cubic BaTiO3 (space group Pm-3m) by rigid-ion Morse (force field) => lowest optical-branch frequency at the BZ center (negative for an imaginary mode) 191.7 cm⁻¹
ZnCd2WN4 (zinc cadmium tungsten nitride) (space group Pc, #7), -1.5% biaxial strain in the (001) plane by SevenNet-0 (machine-learned potential) => energy relative to the unstrained structure 2.522 meV atom⁻¹, average in-plane normal stress (+ tensile, − compressive) -1.815 GPa
Se (space group P3121), +2.4% biaxial strain in the (0001) plane, other dimensions held by revPBE+D3(BJ) => calculated energy band gap 0.45 eV [measured: unstrained Se (P3121): band gap 1.8 eV (0 K)]
YLuTa2O8 (space group P2), -2.4% biaxial strain in the (010) plane by DFT-PBEsol => hole effective mass mh* harmonically averaged over directions 2.004 m₀, energy relative to the unstrained structure 16.56 meV atom⁻¹, average in-plane normal stress (+ tensile, − compressive) -9.194 GPa